Calculated properties

formula, symmetry, functional, result
RbGa2I8, C2/m, r2SCAN+rVV10, mean atomic volume 50.1 Å³/atom
Cs3AcU2S9, No. 164, DFT-HSE06, theoretical energy band gap 1.36 eV
tetragonal spinel lithium zinc niobate, No. 95, r2SCAN with spin–orbit coupling, spin splitting of the valence band 0.00 meV; SOC-induced conduction-band spin splitting 0.00 meV; spin-splitting parameter α of the conduction band 0.07 eV Å
Ra3Os2O9, No. 166, DFT-r2SCAN, largest spin magnetic moment in an atom-centered sphere 0.63 Bohr magnetons